DFT results

crystal & space group & system & theory & result \\
\hline
Ag3O2 & R-3m & - & LDA & density of states within about 0.4 eV of the Fermi level 0.519 states/eV per atom \\
W3Li2 & I4/mmm & - & BEEF-vdW & density of states within about 0.4 eV of the Fermi level 0.847 states/eV per atom \\
ordered Cd$_{0.75}$Hg$_{0.25}$SbAs & R3m, rhombohedral & - & r2SCAN+D3(BJ)+SOC & density of states within about 0.4 eV of the Fermi level 0.371 states/eV per atom \\
YAgZn & P$\bar{6}$m2, hexagonal & - & GGA-PBEsol & density of states within about 0.4 eV of the Fermi level 0.733 states/eV per atom; highest zone-centre vibration of the computed cell 188.6 cm⁻¹; Drude plasma energy (mean over directions) 5.173 eV; Drude plasma energy (in the basal plane) 5.321 eV; Drude plasma energy (along c) 4.862 eV; resistivity times mean free path, ρλ (mean over directions) 10.39 10⁻¹⁶ Ω m² \\
Mg$_{2}$La$_{4}$TlGaN$_{2}$ & I4/mmm, tetragonal & - & HISS & density of states within about 0.4 eV of the Fermi level 0.222 states/eV per atom; shear modulus (Hill average) 51.92 GPa; Young's modulus (Hill average) 127.3 GPa; highest zone-centre vibration of the computed cell 396.2 cm⁻¹; Poisson's ratio (Hill average) 0.226; longitudinal speed of sound in a polycrystal 4.763 km/s \\
Ti$_{3}$CuRh$_{2}$ & P4/mmm, tetragonal & - & GGA-PBEsol & density of states within about 0.4 eV of the Fermi level 1.137 states/eV per atom; highest zone-centre vibration of the computed cell 272.1 cm⁻¹ \\
Cu$_{2}$AuAg$_{6}$Sn$_{3}$ & C2/m, monoclinic & - & SOGGA & density of states within about 0.4 eV of the Fermi level 0.301 states/eV per atom \\
Zr$_{2}$ZnIn & P4/mmm, tetragonal & - & HSE & density of states within about 0.4 eV of the Fermi level 0.688 states/eV per atom \\
HfZr$_{2}$Ti$_{3}$N$_{6}$ & C2/m, monoclinic & - & HISS & density of states within about 0.4 eV of the Fermi level 0.301 states/eV per atom; energy of mixing from HfTiN2 and ZrTiN2 in the R-3m structure -0.516 meV/atom \\
TiSn$_{3}$Se$_{8}$ & P2/m, monoclinic & uniaxial strain ε = +1.2% along [100] & TASK & density of states within about 0.4 eV of the Fermi level 0.179 states/eV per atom \\
BaPdGe$_{3}$ & Fmm2, orthorhombic & - & GGA-PBEsol & density of states within about 0.4 eV of the Fermi level 0.341 states/eV per atom; highest zone-centre vibration of the computed cell 218.6 cm⁻¹ \\
Sr$_{3}$YSi$_{4}$ & Cm, monoclinic & - & r²SCAN & density of states within about 0.4 eV of the Fermi level 0.508 states/eV per atom; energy of mixing from YSi and SrSi in the Cmcm structure 76.96 meV/atom \\